crystal; space group; theory; result
orthorhombic ZrCo2SiC; Cmcm, #63; r²SCAN; resistivity–mean free path product along the worst axis 74.0 ×10⁻¹⁶ Ω m²
tetragonal SrLa3Au4; P4/mmm, #123; r²SCAN; resistivity–mean free path product along the worst axis 12.8 ×10⁻¹⁶ Ω m²
Dy2Co3Si5; Ibam; r²SCAN; "resistivity–mean free path product along the worst axis 27.3 ×10⁻¹⁶ Ω m²; current spin polarisation P 14 %"
rhombohedral Ba4Pt2Br; R-3m, #166; r²SCAN+rVV10; resistivity–mean free path product along the worst axis 135 ×10⁻¹⁶ Ω m²
orthorhombic Mg6Rh5Ir; Immm, #71; r²SCAN; resistivity–mean free path product along the worst axis 8.85 ×10⁻¹⁶ Ω m²
orthorhombic FeCoGe4; Cmmm, #65; r²SCAN; "resistivity–mean free path product along the worst axis 45.3 ×10⁻¹⁶ Ω m²; current spin polarisation P 99 %"
rhombohedral Na2Li5Sn4; R-3m, #166; r²SCAN; resistivity–mean free path product along the worst axis 489 ×10⁻¹⁶ Ω m²
orthorhombic LaMg4Cu2; Cmmm, #65; r²SCAN; resistivity–mean free path product along the worst axis 15.9 ×10⁻¹⁶ Ω m²
ZrTiSe; P4/nmm; r²SCAN; resistivity–mean free path product along the worst axis 74.8 ×10⁻¹⁶ Ω m²
monoclinic Sr2PdCu2; C2/m, #12; r²SCAN; resistivity–mean free path product along the worst axis 32.1 ×10⁻¹⁶ Ω m²
Sc3TaFe8; P3m1; r²SCAN; "resistivity–mean free path product along the worst axis 35.2 ×10⁻¹⁶ Ω m²; current spin polarisation P 41 %"
rhombohedral Sc4Ru2RhGa; R-3m, #166; r²SCAN; resistivity–mean free path product along the worst axis 13.2 ×10⁻¹⁶ Ω m²
tetragonal TbCuSb2; P4/nmm, #129; r²SCAN; resistivity–mean free path product along the worst axis 63.2 ×10⁻¹⁶ Ω m²
tetragonal MgHfZrIn; P4/nmm, #129; r²SCAN; resistivity–mean free path product along the worst axis 21.8 ×10⁻¹⁶ Ω m²
MgTi4S8; R-3m; r²SCAN; "resistivity–mean free path product along the worst axis 38.9 ×10⁻¹⁶ Ω m²; current spin polarisation P 31 %"
Ca3Cu4Ga2; C2/m; r²SCAN; resistivity–mean free path product along the worst axis 40.1 ×10⁻¹⁶ Ω m²
tetragonal RhPt4; I4/m, #87; r²SCAN; "resistivity–mean free path product along the worst axis 5.49 ×10⁻¹⁶ Ω m²; current spin polarisation P 0.0 %"
tetragonal Cs2EuV4O12; P4/mmm, #123; r²SCAN; "resistivity–mean free path product along the worst axis 190 ×10⁻¹⁶ Ω m²; current spin polarisation P 99 %"
tetragonal CeRu2P2; I4/mmm, #139; r²SCAN; "resistivity–mean free path product along the worst axis 22.9 ×10⁻¹⁶ Ω m²; current spin polarisation P -43 %"
tetragonal Ca2PtZn7; P-4m2, #115; r²SCAN; resistivity–mean free path product along the worst axis 27.0 ×10⁻¹⁶ Ω m²
tetragonal Ca4ScPd5; P4/mmm, #123; r²SCAN; resistivity–mean free path product along the worst axis 22.4 ×10⁻¹⁶ Ω m²
hexagonal Sc6RhAs2; P-62m, #189; r²SCAN; "resistivity–mean free path product along the worst axis 71.0 ×10⁻¹⁶ Ω m²; current spin polarisation P 38 %"
trigonal CoCu3Ga6; P3m1, #156; r²SCAN; resistivity–mean free path product along the worst axis 41.7 ×10⁻¹⁶ Ω m²
monoclinic Ir3Zn; C2/m, #12; r²SCAN; resistivity–mean free path product along the worst axis 18.4 ×10⁻¹⁶ Ω m²